Calculated properties

formula & symmetry & theory & bulk modulus [GPa] \\
\hline
Zr$_2$AlIn & Pmmm, orthorhombic & GGA-PBEsol & 108 \\
Ba3LaC4 & I4/mmm & GGA-PBEsol & 50 \\
TiAlGe & P$\bar{6}$2m, hexagonal & PET-OMat-S (machine-learned potential) & 111 \\
Hg$_3$Zn$_3$SeTe$_5$ & P3m1, trigonal & PET-MAD-S 1.6 (machine-learned potential) & 44 \\